compound  symmetry  functional  remark  mixing enthalpy with respect to Cm SnSi3Ge4 and Cm SnSi3C4 [meV per atom]
monoclinic SnSi3Ge3C  No. 8  GFN1-xTB (tight binding)  doubtful: the cell and its end members may not have kept one structure  86.41
monoclinic SnSi3Ge2C2  No. 8  DFT (LDA)  doubtful: it includes the strain energy of another functional's geometry  39.08